Computed values

| compound | system | theory | remark | transition level above valence band of SnO (+1/-1) [eV] |
|---|---|---|---|---|
| interstitial H near the interface of amorphous Al2O3 on SnO(001) | 0.2 Å into SnO from interface 1, bonded to 1 O in charge state +1 and to 1 Sn in charge state -1 | TASK | one site in one model; the same calculation in HSE06 missed its lab check | 0.28 |